Computed values

Task: estimate the N12 result for a rhombohedral TaVMoC₂(112̄0) slab in R3m (7.6 Å thick film).
Answer: D(E) averaged from about 0.2 eV below to about 0.2 eV above EF 0.747 states/eV per atom

Task: estimate the PBEsol result for Ba substituting for La (BaLa) in rhombohedral Na₂LaO₆I in R3̄ (1 of 7 replaced).
Answer: average bond length at the dopant site (6 nearest neighbors) 2.663 Å and ΔV_atom/V_atom -2.561 %

Task: estimate the r2SCAN result for a neutral La-site vacancy (VLa) (next to 2 Pd and 1 Pt) in tetragonal La₈PtPd₅ in I4̄ (28-atom supercell).
Answer: mean radial displacement of the defect's first coordination shell (positive outward) 0.350 Å and maximum displacement of a host atom from its unrelaxed position 1.398 Å

Task: estimate the r2SCAN result for a substitutional Mo dopant (MoFe) in hcp Fe (1 of 36 replaced) (remark: doubtful).
Answer: a 2.532 Å, cell length c 4.404 Å and ΔV_atom/V_atom 24.02 %